DFT results

1. beta-Si3N4 in P63/m, P on Si's site next to P on Si's site, charge +1, spin 1/2, about C1 symmetry: r2SCAN on HSE06 geometries (remark: this charge is never the stable one) summed spin population Σρ(N) 0.43 electrons, summed spin population Σρ(P) 0.49 electrons, summed spin population Σρ(Si) 0.08 electrons